Computed values

a-InGaZnO$_4$ obtained at a quenching rate of 3 K ps⁻¹, In atom (with a share of the trapped electrons; neighbours O at 2.10, 2.19, 2.22 and 2.27 Å; nearest metal Ga at 2.71 Å; 1.64 Å from the defect) at an O vacancy holding one H (charge -1; as H on metal; the missing O was bonded to 1 In and 2 Ga; nearest metals Ga at 1.6 Å, In at 1.6 Å, Ga at 2.2 Å, In at 3.1 Å and Ga at 3.6 Å) / HSE06 ΔSCF on r2SCAN geometries (remark: not checked against measurements; a learned potential made the glass; metals trap two of the electrons, and in HSE06 such forms are almost never as stable as charge +1; without the cell's charged background, about 0.2 eV higher per unit of positive charge) / XPS chemical shift ΔE$_b$ of the In 3d level relative to its mean in the defect-free film: -0.67 eV